DFT results

Calculations on Be migration by the interstitial mechanism in ZrSi2 [Cmcm] (axes c < a < b) with r2SCAN yield a Bader charge of Be (at the transition state) of 1.15 e, a magnetic moment of Be (at the transition state) of 0 μB, a relaxation volume (at the transition state) of 11.6 Å³, a shortest Be-Si distance (at the transition state) of 2.18 Å and a shortest Be-Zr distance (at the transition state) of 2.63 Å.
Calculations on beryllium in an interstitial position in Ta2C [P-3m1, trigonal] with r2SCAN yield a Bader charge of Be of -0.20 e, a magnetic moment of Be of 0 μB, a relaxation volume of 8.4 Å³, a shortest Be-Ta distance of 2.26 Å and a shortest Be-C distance of 2.50 Å.
With r2SCAN, we obtain for Be on Au's site in Au [Fm-3m] a Bader charge of Be of 1.57 e, a magnetic moment of Be of 0 μB, a relaxation volume of -3.8 Å³ and a shortest Be-Au distance of 2.41 Å.
Calculations on beryllium in an interstitial position in VN [P-6m2, hexagonal] with r2SCAN (remark: a structure wasn't relaxed in its final electronic state) yield a Bader charge of Be of 1.31 e, a magnetic moment of Be of 0 μB, a relaxation volume of 6.3 Å³ and a shortest Be-N distance of 1.59 Å.